Fe3Ni3P2 (C2) by DFT-r2SCAN -> net magnetic moment 0.00 μB/atom
La6Zn2O10(O2) (Cm) by DFT-HSE06 -> computed band gap 4.19 eV
Mo15Cs3Te17 (No. 176) by DFT-r2SCAN -> density 6.52 g/cm³, energy above competing phases 1 meV/atom, cohesive energy 4.08 eV/atom, states at Fermi level 0.32 per eV per atom
monoclinic NbAlO4 (No. 12), aluminum-site copper (Cu_Al) by the study of a defect (r2SCAN, against HSE06's band edges) -> defect's formation energy in mid-gap, under the growth that favours it 1.19 eV
SrCdHf7O16 (R3) by DFT-r2SCAN -> density 9.17 g/cm³, energy above competing phases 26 meV/atom, cohesive energy 7.26 eV/atom
NiMnSc2O6 (P21/c) by r2SCAN+U+rVV10 -> volume 9.8 Å³/atom
RhFe64Si63 (No. 221) by DFT-r2SCAN -> net magnetic moment 0.00 μB/atom
Pd2Zr(103) surface (No. 139) by DFT-r2SCAN -> surface energy 1.83 J/m2
Mn2VGe (Fm-3m), (110) surface by DFT-r2SCAN -> surface energy 1.49 J/m2
Nb5Se2 (I4/mmm) by r2SCAN+D4 -> elongation of the equilibrium shape 1, flatness of the equilibrium shape 7.13, share of the equilibrium shape on its main form of face 79 %, mean surface energy of the equilibrium shape 0.49 J/m², formation energy of a 5 nm particle -0.398 eV per atom, sphericity of the equilibrium shape 0.53
InCoZr (No. 51) by r2SCAN+rVV10 -> formation energy -0.33 eV/atom
Pt5Ca (No. 191), neutral vacant platinum site (Va_Pt) by r2SCAN with the RPA's correction -> energy of a vacancy of Pt with the RPA's correction 1.24 eV
D022 Al3Ti(110) surface (No. 139) by DFT-r2SCAN -> work function 4.18 eV
Be8Si8Sb15N (No. 5) by DFT-HSE06 -> computed band gap 0.59 eV
Ni15CrSb4 (No. 123) by DFT-r2SCAN -> shear modulus 79 GPa, Young's modulus 208 GPa
wurtzite-kesterite SnZnCu2S4 by r2SCAN+rVV10 -> net magnetic moment 0.00 μB/atom